Relaxed structures from a DFT study of the gas-phase insertion RhCl3 + SiHCl → Rh(SiHCl2)Cl2

They can include metastable forms and fragments. Learned potentials proposed many of the starting structures.

An intermediate (4 Cl, 1 H, 1 Rh and 1 Si atoms, singlet), relaxed in ωB97X-D3(BJ):
7
pbc="F F F"
Rh 1.093 -0.776 -0.09
Cl 1.172 0.013 1.976
Cl 2.718 0.452 -0.911
Cl -1.211 -1.758 0.389
Si -0.828 0.242 -0.153
H -1.402 1.199 0.795
Cl -1.543 0.628 -2.006

The reactants' complex (4 Cl, 1 H, 1 Rh and 1 Si atoms, singlet), relaxed in ωB97X-D3(BJ):
7
pbc="F F F"
Rh 0.792 -0.935 -0.169
Cl 0.226 -0.083 -2.099
Cl 0.425 -3.037 -0.74
Cl -1.112 -0.658 0.928
Si -0.693 1.61 1.386
H -1.079 1.92 -0.039
Cl 1.442 1.182 0.733
